- orthorhombic CrPdCsF<sub>6</sub> [Imma]: DFT-r2SCAN magnetic moment 0.1 μB per atom
- rhombohedral AlCu<sub>2</sub>Ag [R3m]: DFT-PBEsol formation energy -0.1 eV per atom
- hexagonal Hf<sub>5</sub>Si<sub>3</sub> [P6<sub>3</sub>/mcm]: PBE+rVV10L density of states within about 0.4 eV of the Fermi level 0.476 states/eV per atom
- monoclinic Sn<sub>2</sub>Cu<sub>3</sub>Ag<sub>3</sub> [Pm], uniaxial [100] strain of +3%: PET-OMAD-S (machine-learned potential) volume 16 Å³ per atom
- cubic niobium monocarbide (NbC) [Fm-3m], at the lattice parameters of HfC: LAK (remark: without LO-TO splitting) highest zone-center phonon 388 cm⁻¹; vs expt.: unstrained NbC (Fm-3m): zone-centre TO phonon = 17 THz (zone-centre optical mode, TO and LO not distinguished)
- CsLuC2O6 [C2/c], +1% uniaxial strain along [100]: DFT-PBEsol energy relative to the unstrained cell 0.079 meV/atom, uniaxial stress, positive in tension 0.354 GPa
- rhombohedral In<sub>3</sub>ScO<sub>6</sub> [R3], ε<sub>biax</sub> = +1.5% in the (0001) plane: WC energy relative to the unstrained cell 5.558 meV/atom, mean in-plane stress, positive in tension 4.649 GPa
- orthorhombic Ni<sub>3</sub>Ru<sub>5</sub> [Pmm2]: PET-OMat-S (machine-learned potential) formation energy 0.1 eV per atom
- tetragonal Ni<sub>4</sub>NaF<sub>13</sub> [I-4]: DFT-r2SCAN magnetic moment 0.0 μB per atom
- HfV4N5 [I4/m]: DFT-r2SCAN volume 9 Å³ per atom
- Hf2Au [I4/mmm], -1.5% biaxial strain in the (001) plane: DFT-PBEsol (remark: without LO-TO splitting) highest zone-center phonon 167 cm⁻¹
- tetragonal niobium phosphide (NbP) [I4<sub>1</sub>md]: DFT-PBEsol volume 16 Å³ per atom
- tetragonal Cd<sub>2</sub>Ni<sub>3</sub>Pd<sub>3</sub>N<sub>2</sub> [P4mm]: MACE-MPA-0 (machine-learned potential) (remark: doubtful: it relaxed to a cell whose proportions differ from the given one's by over 8%) bulk modulus 146 GPa
- GaAl2PAs2 [P3m1], +1.5% uniaxial strain along [0001]: DFT-PBE mean transverse strain -0.273 %
- HfTi3O8 [Cmmm], -1% uniaxial strain along [100]: DFT-PBEsol calculated band gap 1.8 eV
- Ni4Zn2Ga7 [C2/m]: DFT-PBE magnetic moment 0.0 μB per atom
- hexagonal cesium manganese iodide (CsMnI<sub>3</sub>) [P6<sub>3</sub>/mmc], under biaxial strain of -3.6% in the (0001) plane, other dimensions fixed: DFT-r2SCAN calculated band gap 2.7 eV
- GaAlP2 [P-4m2], +1.2% biaxial strain in the (110) plane: GFN1-xTB (tight binding) energy relative to the unstrained cell 1.951 meV/atom, mean in-plane stress, positive in tension 1.192 GPa
- monoclinic Ga<sub>2</sub>PbO<sub>4</sub> [Cc]: DFT-PBE (remark: doubtful: it includes the strain energy of another functional's geometry) formation energy -1.6 eV per atom
- trigonal AlCuCaSb<sub>2</sub> [P3m1], ε<sub>biax</sub> = +1.5% in the (0001) plane: SevenNet-0 (machine-learned potential) energy relative to the unstrained cell 3.027 meV/atom, mean in-plane stress, positive in tension 1.111 GPa
- trigonal Al<sub>4</sub>In<sub>2</sub>N<sub>3</sub>Sb<sub>3</sub> [P3m1]: rVV10 density of states within about 0.4 eV of the Fermi level 0.280 states/eV per atom
- rock-salt TaC [Fm-3m], -1% biaxial strain in the (001) plane: DFT-PBE density of states within about 0.2 eV of the Fermi level 0.310 states/eV per atom, mean Fermi velocity 9.750 10⁵ m/s, energy relative to the unstrained cell 6.173 meV/atom, mean in-plane stress, positive in tension -8.955 GPa
- tetragonal trimolybdenum phosphide (Mo<sub>3</sub>P) [I-42m], uniaxial [100] strain of +0.8%: DFT-PBE density of states within about 0.4 eV of the Fermi level 0.682 states/eV per atom
- Al3GaO6 [R32], R32 order with 39% unlike pairs: DFT-PBE density 4.525 g/cm³, mean distance to the nearest neighbour 1.892 Å, lattice constant a 4.867 Å, lattice constant c 26.48 Å